tetragonal Ir1 Ni1 (space group I41/amd) by SevenNet-0 (machine-learned potential) -> lowest optical phonon at the zone centre (negative if imaginary) 157.2 cm⁻¹
tetragonal Al9 Mg1 Sc2 (space group P4/mmm), neutral Al-on-Mg antisite (Al_Mg), 48-site supercell by hybrid DFT (HSE06) -> density of states within about 0.4 eV of the Fermi level 0.321 states/eV per atom
tetragonal In1 Ir8 (space group I4/mmm) by DFT (r2SCAN) -> volume 14.8 Å³/atom
orthorhombic In1 Ni4 Sb1 (space group Cmcm) by v2-sregTM -> density of states within about 0.4 eV of the Fermi level 0.661 states/eV per atom
tetragonal Au5 Co1 (space group P4/mmm) by SevenNet-l3i5 (machine-learned potential) (remark: without LO-TO splitting) -> highest zone-center phonon frequency 185 cm-1
SnGe5Si2 (space group Pmm2), Pb substituting for Sn, 1 in 4 by PET-OMat-S (machine-learned potential) -> substitution energy 0.66 eV
tetragonal Au4 In2 Sb1 Sn1 (space group I4/mmm), Bi on the Sn site (Bi_Sn), substitution level 1/4 by r²SCAN+SOC -> density of states within about 0.4 eV of the Fermi level 0.405 states/eV per atom
monoclinic Ga1 Sb1 Se1 Te2 (space group Cm) by rev-vdW-DF2 -> computed band gap 0.17 eV
tetragonal Ga2 P1 Sb1 (space group I-42d) by hybrid DFT (HSE06) -> computed smallest direct gap 1.567 eV
rhombohedral Ag1 Cl1 (space group R3m), Zn on the Ag site (Zn_Ag) (site 1 of 4), substitution level 1/16 by DFT (PBEsol) -> lattice constant a 4.131 Å, lattice constant c 40.85 Å, mean distance from the doped site to its 4 nearest neighbours 2.305 Å, change in volume per atom -1.292 %
SrBi2O4 (space group C2/m), Na substituting for Sr, 1 in 4 by DSH -> computed gap between filled and empty levels 2.461 eV, net spin moment of the cell 1 μB, largest spin moment on one atom 0.770 μB
monoclinic F5 Mn1 Sr1 (space group C2/c), O on the F site (O_F) (site 1 of 3), substitution level 1/20 by HISS (remark: not the ground state) -> computed widest gap near the Fermi level 3.233 eV, computed gap between filled and empty levels 3.233 eV, net spin moment of the cell 15 μB, largest spin moment on one atom 3.457 μB
Ti2AlC MAX phase (space group P63/mmc), Cr on the Ti site (Cr_Ti), substitution level 1/16 by DFT (r2SCAN) -> substitution energy 1.58 eV
LaRu2GeN (space group Cmcm) by rev-vdW-DF2 (remark: doubtful: it includes the strain energy of another functional's geometry) -> formation energy -0.64 eV/atom
hexagonal Ba1 K1 Sb1 (space group P63/mmc) by MS2 -> computed band gap 0.53 eV
(100)-oriented monoclinic P2 Pd8 Sb1 surface (space group C2/m), film thickness 10.6 Å by hybrid DFT (HSE06) (remark: doubtful: it includes the strain energy of another functional's geometry) -> surface energy 1.11 J/m2
BaLa2Se3 (space group P-3m1), (10-10) surface, 3.8 Å film by PET-MAD-S 1.6 (machine-learned potential) -> surface energy 1.04 J/m2
orthorhombic O2 Pb1 (space group Pnma), Re on the Pb site (Re_Pb), substitution level 1/8 by DFT (r2SCAN) -> density of states within about 0.4 eV of the Fermi level 0.086 states/eV per atom
(001)-oriented monoclinic Au1 Ba8 In2 surface (space group C2/m), film thickness 15.1 Å by DFT (PBEsol) (remark: doubtful: the cells may differ in a second way, such as a distortion that only some of them made, so their differences needn't come from the stated change) -> work function 2.25 eV
trigonal Li1 Lu1 S1 Te1 (space group P3m1), Cl on the Te site (Cl_Te), substitution level 1/9 by DFT (r2SCAN) -> lattice constant a 4.100 Å, lattice constant c 6.921 Å, mean distance from the doped site to its 6 nearest neighbours 2.892 Å, change in volume per atom -1.548 %
tetragonal Ag6 O8 S1 Si1 (space group I41/amd), Nb on the Ag site (Nb_Ag) (5-fold site), substitution level 1/12 by r²SCAN+D3(BJ) (remark: doubtful: the moment doesn't fit the electron count, so bands are partly filled on this k-mesh) -> net spin moment of the cell 1.859 μB, largest spin moment on one atom 0.591 μB
Rb2CrH5 (space group P4/mmm), neutral Rb vacancy, 32-atom cell, from the pure elements by hybrid DFT (HSE06) (remark: not the ground state; doubtful: it includes the strain energy of another functional's geometry) -> formation energy 4.23 eV
(001)-oriented monoclinic Ag4 Au3 In2 surface (space group C2/m), film thickness 8.2 Å by HSEsol+SOC -> work function 4.65 eV
monoclinic Cu1 Ir3 (space group C2/m) by r²SCAN+SOC -> density of states within about 0.4 eV of the Fermi level 0.866 states/eV per atom
SrPd4Si2 (space group P42/mnm), (001) surface, 5.6 Å film by hybrid DFT (HSE06) -> work function 3.72 eV
hexagonal Cu10 Sn3 (space group P63/m), Ga on the Sn site (Ga_Sn), substitution level 1/6 by DFT (r2SCAN) (remark: doubtful) -> substitution energy -0.46 eV
monoclinic La4 Mn2 Ni3 Pt3 Si8 (space group C2) by SevenNet-l3i5 (machine-learned potential) -> transverse speed of sound in a polycrystal 2.305 km/s, elastic Debye temperature 298.0 K
(010)-oriented monoclinic Ga2 In2 La3 surface (space group C2/m), film thickness 10.4 Å by DFT (r2SCAN) -> computed band gap 0.00 eV
(110)-oriented tetragonal Mo5 Ta4 surface (space group I4/mmm), film thickness 6.8 Å by DFT (PBEsol) -> surface energy 3.01 J/m2
hexagonal Mo1 Se8 Ta2 W1 (space group P-6m2), P on the Se site (P_Se) (site 2 of 4), substitution level 1/32 by rMS-RPBEl (remark: doubtful: it includes the strain energy of another functional's geometry) -> substitution energy 1.25 eV
hexagonal C1 Hf1 Ru1 W1 (space group P-6m2), neutral vacant C site (Va_C), 32-atom simulation cell, with respect to the elemental phases by MACE-MPA-0 (machine-learned potential) -> formation energy 1.65 eV
monoclinic Ba3 Ga4 Si2 (space group C2/m), Ge on the Si site (Ge_Si), substitution level 1/6 by DFT (r2SCAN) -> lattice constant a 12.70 Å, lattice constant b 4.315 Å, lattice constant c 9.058 Å, mean distance from the doped site to its 3 nearest neighbours 2.539 Å, change in volume per atom 0.359 %